First-principles data

EAM (force field) gives Pb2W (P6222, #180) (+2% biaxial strain in the (0001) plane) a volume of 27 Å^3/atom.
PET-MAD-S 1.6 (machine-learned potential) gives ordered PtGe0.5Si0.5 (Pmn21, #31) (-1.5% biaxial strain in the (010) plane) a strain energy per atom of 4.306 meV/atom and a mean biaxial stress (tension positive) of -3.055 GPa.